compound & space group & case & functional & remark & result \\
\hline
ordered In₀.₅Al₀.₅N & No. 156 & (112̄0) face, 5.0 Å slab & HSE06@PBE & - & electron affinity 4.25 eV \\
ordered Ge₀.₇₅Si₀.₂₅ & No. 115 & - & HSE03 & - & computed band gap 0.84 eV \\
Sn5ZnO6 & Pmm2 & - & SevenNet-0+D3(BJ) (machine-learned potential) & - & energy of formation -1.34 eV/atom \\
Sc₃GaBAl₃N₈ & No. 6 & - & DFT-HSE06 & doubtful: it includes the strain energy of another functional's geometry & energy of mixing from Sc3Ga2Al3N8 and Sc3B2Al3N8 in the Pm structure 34.58 meV/atom \\